{"formula": "In₈(AsBrF₅)(AsF₆)₇", "sg": "No. 1", "xc": "r2SCAN", "net moment [μB/atom]": 0.00}
{"formula": "Cs₂Li₂TiO₄ (cesium lithium titanium oxide)", "sg": "No. 2", "xc": "r2SCAN", "depth of the self-trapped hole's level [eV]": 1.52, "hole self-trapping energy [eV]": 0.60}
{"formula": "LiSc₂O (lithium scandium oxide)", "sg": "No. 166", "xc": "r2SCAN", "energy of the cheapest swap of two unlike atoms [eV]": 0.68}
{"formula": "(001)-oriented intermetallic Hf₇Zn₆ surface", "sg": "No. 139", "xc": "RPBE", "adsorption energy of H by RPBE [eV]": -0.63}
{"formula": "chalcopyrite zinc germanium phosphide", "sg": "No. 122", "xc": "HSE06", "calculated least direct gap [eV]": 2.02, "experimental value": "smallest direct gap = 2.34 eV (chalcopyrite, 298 K, at Gamma)"}
{"formula": "3C-aluminum nitride", "xc": "r²SCAN+rVV10", "shear modulus [GPa]": 132, "Young's modulus [GPa]": 327, "experimental value": "AlN (P63mc): shear modulus = 137 GPa (ceramic, 298 K), Young's modulus = 310 GPa (ceramic, 99.8% purity)"}
{"formula": "In3Se2S2", "sg": "C2/m", "xc": "r2SCAN", "bulk modulus [GPa]": 49}
{"formula": "ZrCu₂P₂ (zirconium copper phosphide)", "sg": "No. 164", "case": "(10-11) surface", "xc": "r2SCAN", "work function [eV]": 4.21}
{"formula": "In₆WO₁₂ (indium tungsten oxide)", "sg": "No. 148", "case": "interstitial H", "xc": "the study of a defect in HSE06 (with r²SCAN's lattice and size correction)", "defect's deepest level by HSE06, from the nearer band edge [eV]": 0.06, "interstitial hydrogen's donor level below the conduction-band bottom, by HSE06 [eV]": 0.06, "formation energy of interstitial H⁺ at the valence-band top, from H2 gas, by HSE06 [eV]": -2.37}
{"formula": "InAl₄Sb₅ (indium aluminum antimonide)", "sg": "No. 44", "case": "(100) surface", "xc": "r2SCAN", "remark": "on (100), N next to Al, H to Sb", "barrier to splitting adsorbed NH3 in r2SCAN [eV]": 1.40, "energy of NH3's fragments side by side in r2SCAN [eV]": -0.53, "transition-state energy for splitting NH3 in r2SCAN [eV]": -0.095}
{"formula": "Zn₂BeO₃ (zinc beryllium oxide)", "sg": "No. 36", "xc": "HSE06", "calculated band gap [eV]": 3.94}
{"formula": "intermetallic La₂PtCu₃", "sg": "No. 69", "xc": "r2SCAN", "shear modulus [GPa]": 14, "Young's modulus [GPa]": 40}